Computed values

A (10$\bar{1}$0) slab of hexagonal titanium zinc nitride Ti$_{2}$ZnN (P6$_{3}$/mmc, #194) (7.8 Å thick) was studied in GGA-PBEsol, where its surface energy per unit area equals 2.39 J/m².
Within HSE, the point defect $\mathrm{Hf_{Au}}$ (next to 10 Au and 2 Sn) in zeta′-Au$_{5}$Sn (sublattice concentration 1/20) is found to have a DOS within ~0.4 eV of E$_{F}$ of 0.283 states/eV per atom.
orthorhombic zirconium tantalum silicide Zr$_{3}$TaSi$_{2}$ (Fmm2, #42) was studied in GGA-PBEsol, where its lowest zone-centre optic mode frequency (negative when imaginary) equals 127.6 cm⁻¹.
The point defect $\mathrm{I_{Se}}$ (site 4 of 4) in monoclinic MgZnSSe (Pm, #6) (sublattice concentration 1/8) was studied in HSE (remark: doubtful: the moment doesn't fit the electron count, so bands are partly filled on this k-mesh), where its calculated width of the largest electronic gap close to E$_{F}$ equals 1.723 eV, its calculated energy of the lowest unoccupied state relative to the highest occupied state equals 0.000 eV, its M$_{tot}$ per cell equals 0.500 μB and its maximum local spin moment equals 0.093 μB.
The point defect $\mathrm{Pt_{Rh}}$ (site 2 of 2) in orthorhombic Nb-Rh compound NbRh (Pmma, #51) (sublattice concentration 1/12) was studied in r²SCAN, where its DOS within ~0.4 eV of E$_{F}$ equals 0.821 states/eV per atom.
As substituting for Zn (6-fold site) in Zr3Zn3N (Fd-3m) (1 in 12) was studied in r²SCAN+SOC, where its DOS within ~0.4 eV of E$_{F}$ equals 0.561 states/eV per atom.
A (110) slab of tetragonal Ta-W-Cr compound Ta$_{4}$WCr (P4/mmm, #123) (9.0 Å thick) was studied in HSE, where its DOS within ~0.2 eV of E$_{F}$ equals 0.643 states/eV per atom.
Within rSCAN, Pt9Pd2Au (P4/mmm) is found to have a DOS within ~0.4 eV of E$_{F}$ of 1.413 states/eV per atom.
Within MS0, a neutral Ta-on-As antisite (8-fold site) in TaAs2 (C2/m) (36-atom cell) is found to have a calculated energy of the lowest unoccupied state relative to the highest occupied state of 0.000 eV.
Within rev-vdW-DF2, the (10-11) surface of RhPd4 (R-3m) (4.7 Å film) (remark: doubtful: the average over energy may be far from the value at the Fermi level itself, and can even change the other way) is found to have a DOS within ~0.2 eV of E$_{F}$ of 2.007 states/eV per atom.
orthorhombic Sc-Pd-Cu compound ScPd$_{2}$Cu (Fmmm, #69) was studied in DFT-LDA, where its DOS within ~0.4 eV of E$_{F}$ equals 0.333 states/eV per atom.
Within GGA-PBEsol, orthorhombic magnesium molybdenum nitride Mg$_{3}$MoN$_{3}$ (Cmcm, #63) is found to have an E$_{f}$ of -0.65 eV atom⁻¹.
A (001) slab of monoclinic Pt-Cu-Zn compound PtCuZn$_{3}$ (C2/c, #15) (6.5 Å thick) was studied in r²SCAN+SOC (remark: doubtful: it includes the strain energy of another functional's geometry), where its surface energy per unit area equals 1.14 J/m².
Within GGA-PBEsol, the point defect $\mathrm{Vac_{Se}}$[0] in triclinic NiSe$_{2}$V$_{2}$O$_{10}$ (P$\bar{1}$, #2) (supercell of 30 atoms) is found to have an average outward relaxation of the first-neighbor shell around the defect of -0.219 Å and a largest host-atom relaxation distance of 0.967 Å.
Within MACE-MPA-0 (machine-learned potential), the point defect $\mathrm{Bi_{Sn}}$ (site 2 of 2) in tetragonal ordered Sn$_{0.375}$Si$_{0.625}$ (I$\bar{4}$2m, #121) (sublattice concentration 1/15) is found to have an energy of substitution of 0.72 eV.
Within r²SCAN, a (010) slab of monoclinic Pb$_{4}$SnSe$_{4}$Te (Cm, #8) (8.7 Å thick) is found to have a surface energy per unit area of 0.27 J/m².